Crystal; Space group; measured; Functional; Result
magnesium tungsten oxide; P4̄3m; MgWO4 (P2/c): density 6.89 g/cm³; r2SCAN+U; "density 5.58 g/cc; ΔE vs. competing phases 154 meV per atom"
V₃S₅; C2/m; -; r2SCAN meta-GGA; "density 3.16 g/cc; ΔE vs. competing phases 31 meV per atom; E_coh 4.74 eV per atom; density of states at the Fermi level 0.16 per eV per atom"
TlSrHfTaO₆; P4/nmm; -; r2SCAN meta-GGA; "density 9.16 g/cc; ΔE vs. competing phases 1 meV per atom; E_coh 6.60 eV per atom"
Na₃AgTe₂; Ibam; -; r2SCAN+rVV10; "density 4.10 g/cc; E_coh 2.74 eV per atom"
PbRe2O8; P-3m1; PbRe2O8 (phase not stated): density 6.93 g/cm³; optB86b-vdW; "density 6.24 g/cc; ΔE vs. competing phases 32 meV per atom"
La₄Ti₂W₇O₂₇; P321; -; r2SCAN meta-GGA; "density 7.48 g/cc; E_coh 6.75 eV per atom; density of states at the Fermi level 0.246 per eV per atom"
Rh3AgIn4; Im-3m; -; r2SCAN+rVV10; "density 10.77 g/cc; E_coh 4.26 eV per atom; density of states at the Fermi level 0.554 per eV per atom"
Dy₄VMn₃BeB₁₅; Pm; -; r2SCAN meta-GGA; "density 7.26 g/cc; ΔE vs. competing phases 14 meV per atom; density of states at the Fermi level 0.13 per eV per atom"
ZnInPS; R3m; -; r2SCAN+rVV10; "density 4.45 g/cc; ΔE vs. competing phases 69 meV per atom; E_coh 3.33 eV per atom"
Sc₂B₂C; R3̄m; -; r2SCAN meta-GGA; "density 3.64 g/cc; ΔE vs. competing phases 112 meV per atom; E_coh 6.29 eV per atom; density of states at the Fermi level 0.21 per eV per atom"
Pb4Ru4O13; F-43m; -; r2SCAN meta-GGA; "density 8.78 g/cc; ΔE vs. competing phases -39 meV per atom; E_coh 4.76 eV per atom; density of states at the Fermi level 0.27 per eV per atom"
MgIr₈Al₇; R3̄m; -; r2SCAN meta-GGA; "density 13.46 g/cc; ΔE vs. competing phases -2 meV per atom; E_coh 6.25 eV per atom; density of states at the Fermi level 0.10 per eV per atom"
ScHSe; P-6m2; -; r2SCAN meta-GGA; "density 4.98 g/cc; ΔE vs. competing phases -51 meV per atom; E_coh 4.37 eV per atom"
Hf₃ZrO; P3m1; -; DFT (PBEsol); "density 11.84 g/cc; ΔE vs. competing phases 151 meV per atom; density of states at the Fermi level 0.72 per eV per atom"
ReRuB₄; Pmma; -; r2SCAN meta-GGA; "density 10.22 g/cc; ΔE vs. competing phases 8 meV per atom; E_coh 6.83 eV per atom; density of states at the Fermi level 0.16 per eV per atom"
MnGeO₄; Cmmm; -; r2SCAN+U; "density 5.70 g/cc; ΔE vs. competing phases 0 meV per atom"
copper aluminum telluride; I4̄2d; density 5.5 g/cm³ (chalcopyrite); r2SCAN+rVV10; "density 5.31 g/cc; ΔE vs. competing phases -32 meV per atom; E_coh 3.62 eV per atom"
Ta3W2B12; Immm; -; r2SCAN meta-GGA; "density 11.09 g/cc; ΔE vs. competing phases 60 meV per atom; E_coh 7.21 eV per atom; density of states at the Fermi level 0.22 per eV per atom"
MgInBr₃; R3̄; -; r2SCAN+rVV10; "density 3.99 g/cc; E_coh 3.04 eV per atom"
CaPd₆CdC; P4mm; -; r2SCAN meta-GGA; "density 9.57 g/cc; E_coh 4.23 eV per atom; density of states at the Fermi level 0.246 per eV per atom"
Zr₆NbN₈; Fm3̄m; -; DFT (PBEsol); "density 6.83 g/cc; ΔE vs. competing phases 16 meV per atom; density of states at the Fermi level 0.28 per eV per atom"
Y₄Rh₃; R3̄m; -; r2SCAN meta-GGA; "density 7.01 g/cc; E_coh 5.47 eV per atom; density of states at the Fermi level 0.463 per eV per atom"
Mo₃O₃N; P6₃/m; -; DFT (PBEsol); "density 6.99 g/cc; ΔE vs. competing phases 132 meV per atom; density of states at the Fermi level 0.48 per eV per atom"
CsNiO₂; P622; -; r2SCAN+U; density 4.69 g/cc
Zr₂CN; I4₁/amd; -; r2SCAN meta-GGA; "density 6.89 g/cc; ΔE vs. competing phases -11 meV per atom; E_coh 7.48 eV per atom; density of states at the Fermi level 0.22 per eV per atom"
Ca₉MnO₈(AsO₄)₂; R3̄m; -; r2SCAN+U+rVV10; "density 3.58 g/cc; ΔE vs. competing phases -2 meV per atom"
Nb₄C₃S₂; P3̄m1; -; vdW-DF3-opt2; "density 6.44 g/cc; ΔE vs. competing phases 13 meV per atom; density of states at the Fermi level 0.22 per eV per atom"
NaAgAl₃Si; P4/nmm; -; r2SCAN meta-GGA; "density 3.39 g/cc; ΔE vs. competing phases 14 meV per atom; E_coh 3.31 eV per atom; density of states at the Fermi level 0.17 per eV per atom"
Li2TiO3; Fddd; Li2TiO3 (β, C2/c): density 3.412 g/cm³ (ceramic, biphasic sample, nominal 50 mol% Li2TiO3 in Li4SiO4, XRD Rietveld refinement); r2SCAN+U; "density 3.45 g/cc; ΔE vs. competing phases -55 meV per atom"
LiHf₂Ge₂; P4/mbm; -; DFT (PBEsol); "density 9.80 g/cc; ΔE vs. competing phases 104 meV per atom; density of states at the Fermi level 0.28 per eV per atom"
Ge₅As₅P₁₆; P1̄; -; r2SCAN+rVV10; "density 3.56 g/cc; E_coh 3.55 eV per atom"
fluorite-type NbH2; Fm-3m; cohesive energy 4.13 eV per atom; r2SCAN meta-GGA; "density 6.71 g/cc; E_coh 3.97 eV per atom; density of states at the Fermi level 0.311 per eV per atom"